Calculated properties

Calculations on copper at the silicon position (Cu_Si) in 3C-SiC (3C polytype, charge -2, spin 1/2, about C1 symmetry, nucleus: Cu with 4 C at 2.01 to 2.04 Å, part of the defect and with the most spin) with hybrid DFT (HSE06) (remark: transition-metal guests' couplings missed their lab check; much of the isotropic part may be the PAW potential's error; the orbital term is left out, and may be large) yield a smallest-magnitude principal value of the ⁶³Cu hyperfine tensor of 21.9 MHz, a principal value of A(⁶³Cu) with the second-largest magnitude of -59.5 MHz, a principal copper-63 hyperfine component of greatest magnitude of -416 MHz and a core-shell contribution to the ⁶³Cu isotropic HFCC of -121 MHz. With hybrid DFT (HSE06), we obtain for copper at the gallium position (Cu_Ga) in zinc-blende GaP in F-43m (charge -1, spin 1/2, about C1 symmetry, nucleus: Cu with 4 P at 2.29 to 2.30 Å, part of the defect and with the most spin) (remark: transition-metal guests' couplings missed their lab check; much of the isotropic part may be the PAW potential's error; the orbital term is left out, and may be large) a smallest-magnitude principal value of the ⁶³Cu hyperfine tensor of 67.0 MHz, a principal value of A(⁶³Cu) with the second-largest magnitude of -110 MHz, a principal copper-63 hyperfine component of greatest magnitude of -314 MHz and a core-shell contribution to the ⁶³Cu isotropic HFCC of -70.7 MHz.